* monoclinic zirconium dioxide, carbon at the oxygen position adjacent to germanium at the zirconium position, charge +1, spin 1/2, on the O site with 4 Zr at a mean 2.21 Å, about C1 symmetry, nucleus: Ge with 3 O at 1.78 to 1.81 Å and 1 C at 1.90 Å, part of the defect, 1.9 Å from the atom with the most spin: HSE06 (remark: this charge is never the stable one; the isotropic part lacks core polarization) a_iso(⁷³Ge) 29.0 MHz, ⁷³Ge dipolar hyperfine constant T (A∥ = a_iso + 2T) -1.37 MHz
* V_O defect in the interface region of a-La2O3 on a-SiO2, 0.3 Å into the amorphous SiO2 from interface 1, total charge 0, reaction: the O vacancy + H2 → 2 H on its cations: RPBE (remark: one path at one site in one model; the H2 is bound to the site; not checked against measurements) apparent reaction barrier measured from the isolated neutral site and gaseous H2 0.81 eV, energy change from the isolated neutral site and gaseous H2 to the final state 0.05 eV
* amorphous ternary oxide containing gallium and zinc in a mole ratio of 1 to 2, Ga atom (bonded to 4 O; 3.61 Å from the defect) at interstitial H (charge -1; as H on metal; nearest metals Zn at 1.7 Å, Zn at 1.8 Å, Zn at 1.9 Å, Zn at 2.6 Å and Zn at 3.3 Å): r2SCAN (remark: not checked against measurements; a learned potential made the glass; usually not the lowest form at this charge; without the cell's charged background, about 0.2 eV higher per unit of positive charge; with the core hole its sign may differ) Ga 1s BE shift (initial state only) vs. mean Ga BE of the defect-free film -0.12 eV, change in the atom's initial-state Ga 1s binding energy on introducing the defect 0.07 eV
* V diffusion along the Σ7 (21-30)[0001] symmetric tilt grain boundary in hcp Ru: r2SCAN (remark: this method missed its lab check; may depend on the cell's width) activation energy in the easiest direction minus the bulk value -2.74 eV, activation energy in the easiest direction minus the bulk value, plus the segregation energy -3.22 eV
* Ti vacancy in a stack of monoclinic HfO2(001) between TiN(111) electrodes, 6.3×10¹³ cm⁻² in the electrode's outermost atomic plane at interface 1, on a site with bonds to 1 Hf, 3 N and 1 O: r2SCAN (remark: one site in one model; the defect moves or rebonds away from this site; only its sign was checked against measurements) shift in electron barrier height (positive if the EWF increases) 0.25 eV
* reaction S(O)2(OH)(OOH) + SiH(OH)(SiH3)2 → H2SO4 + SiH(OH)(SiH3)(OSiH3) in aqueous solution, 1 mol dm⁻³ in pure water, undissociated forms, no explicit solvent: r²SCAN-D4/SMD//B3LYP-D4 (remark: checked against only a few measurements) ΔG_rxn at 25 °C -528.9 kJ mol⁻¹
* GaF3(01-12) plus one GaF3 unit, ligand transfer F* + Hhfac → hfac* + HF, which hands hfac to the added Ga atom (originally bonded to 6 F), surface area of 2.01 nm² per cell: ωB97M-V//r²SCAN+rVV10 (remark: r2SCAN+rVV10 missed its lab check on barriers; a bond has opened before the start, over an unknown barrier; a lower path may exist; a surface atom is also pulled from its site; the barrier may be largely the molecule's release from another site) activation barrier relative to the adsorbed state 0.80 eV, relative energy of the transition state, with the separated reactants as zero -0.25 eV, reverse activation energy from the adsorbed products 0.60 eV
* aluminum antimonide (F-43m), calcium at the aluminum position, best-case growth conditions for incorporation, μ_Ca = -2.25 eV and μ_Al = -0.48 eV with the elemental standard states as zero: r²SCAN+rVV10 with HSE06 band edges (remark: not checked against measurements) charge-state 0 formation energy (E_F at the VB maximum) 2.31 eV, charge-state -1 formation energy (E_F at the VB maximum) 2.69 eV, formation energy for E_F in the middle of the band gap 1.82 eV